First-principles data

orthorhombic Ga3AlNP3 [Pmm2] | r2SCAN meta-GGA | lattice parameter a: 3.703 Å | b lattice parameter: 3.708 Å | cell length c: 10.37 Å
tetragonal Ag2CuSiS4 [I-4], Sb_Si defect, substitution level 1/4 | r2SCAN meta-GGA | lattice parameter a: 5.627 Å | cell length c: 10.44 Å | ⟨d⟩ from the doped site to its 4 NNs: 2.390 Å | relative variation of the volume per atom: 2.656 %